When electrons in Rb3PdH5 [P4/mbm] is calculated with r2SCAN + SOC, the highest power factor normalised by the relaxation time at 300 K is 20 ×10¹⁰ W/(m K² s), the highest power factor normalised by the relaxation time at 600 K is 37 ×10¹⁰ W/(m K² s) and the highest power factor normalised by the relaxation time at 900 K is 41 ×10¹⁰ W/(m K² s).

We ran r2SCAN+rVV10 on ordered CuIn0.5Ga0.5Te2 [I-42m] (temperature: 300 K) and found that its lattice heat conductivity is 9.5 W/m·K, its κ_L (isotopically pure) is 9.7 W/m·K, its κ_ph with boundary scattering for 100 nm grains is 4.1 W/m·K, its lattice contribution to the thermal diffusivity is 6.7 mm²/s, its volumetric heat capacity at constant volume is 1.41 MJ/(m³ K) and its anharmonic linewidth/frequency (heat-capacity-weighted, %) is 1.3.

We ran r2SCAN + SOC on Sr5As4 [Cmce] (remark: The undoped crystal's own electrons and holes change the coefficient by 10 μV/K or more up to 10¹⁸ per cm³ at 600 K and up to 10¹⁹ at 900 K, and the second set's often at heavier doping and lower temperature too. Those values hang on the gap, and on giving electrons and holes the same relaxation time. r2SCAN usually makes a gap too narrow. HSE06 gives these bands a gap of 1.03 eV) and found that its number density of carriers of each sign without doping at 600 K is 3.8e+17 cm^-3 and its number density of carriers of each sign without doping at 900 K is 6.1e+18 cm^-3.

We ran r2SCAN+rVV10 on Sr4OI6 [P63mc] (at 300 K) and found that its κ_L along a in a single 100 nm grain is 0.47 W/m·K, its intragrain lattice thermal conductivity along b for a grain size of 100 nm is 0.47 W/m·K and its intragranular κ_lat along the c axis (grain size 100 nm) is 0.56 W/m·K.

We ran r2SCAN+U on Ag2CrF6 [P-1] (remark: without LO-TO splitting) and found that its ω_max(Γ) is 554 cm^-1.

We ran r2SCAN+rVV10 on AuF2 [Immm] and found that its energy above the hull (EAH) is 119 meV atom⁻¹, its cohesive energy (E_coh) is 2.79 eV atom⁻¹, its volumetric mass density is 8.42 g/cm3 and its ΔE_f with SOC is -0.925 eV atom⁻¹.

We ran r2SCAN+rVV10 on SrAu2GeSe2S2 [C2] and found that its atomic volume is 25 A^3/atom.

We ran DFT-r2SCAN on KGa(SeO4)2 [C2/m] and found that its vibrational free energy F_vib at T = 50 K is 72 meV atom⁻¹, its vibrational free energy F_vib at T = 100 K is 70 meV atom⁻¹, its vibrational free energy F_vib at T = 200 K is 59 meV atom⁻¹, its vibrational free energy F_vib at T = 298 K is 40 meV atom⁻¹, its vibrational free energy F_vib at T = 600 K is -51 meV atom⁻¹ and its vibrational free energy F_vib at T = 1000 K is -226 meV atom⁻¹.

When Ag2ScInO4 [P-3m1] (at 300 K) is calculated with DFT-r2SCAN, the κ_lat (a axis) is 18 W/m·K, the phonon thermal conductivity along b is 18 W/m·K and the lattice thermal conductivity κ_l in the c direction is 26 W/m·K.

When YPdCuSi2 [I-4m2] is calculated with DFT-r2SCAN, the resistivity ρ at 300 K is 11 uOhm cm.

When MoSiP3O11 [R-3c] is calculated with r2SCAN+U, the ΔE_f is -2.5 eV atom⁻¹.

When Ba3GeO4 [Pmn21] is calculated with DFT-r2SCAN (remark: has imaginary modes), the electronic contribution to the dielectric constant is 4.15, the optical index n is 2.04, the optical birefringence is 0.154, the reflectivity below the band gap is 0.117, the electronic part of the polarisability (α_el) is 20.0 Å³ per formula unit and the highest polar LO phonon frequency is 661 cm^-1.